formula  symmetry  functional  remark  result
hexagonal Fe3VTi2  P63/mmc  DFT-PBEsol  the magnetic order is undecided  net spin moment 0.00 μB per atom
orthorhombic TiCu2Cs2Te4  C222  DFT-HSE06  -  calculated band gap E_g 1.62 eV
Rh2Al2Bi  P21/m  r²SCAN+rVV10  -  density ρ 8.93 g/cm3; energy relative to competing phases 37 meV per atom; cohesive energy (E_coh) 5.22 eV per atom; D(E_F) 0.25 per eV per atom
trigonal beryllium silicon nitride  P3m1  DFT-HSE06  -  calculated E_g (direct) 7.21 eV